Pb3SnSe4 (space group R-3m), -3% biaxial strain in the (0001) plane
functional: GFN1-xTB (tight binding)
remark: without LO-TO splitting
highest zone-center phonon: 208 cm⁻¹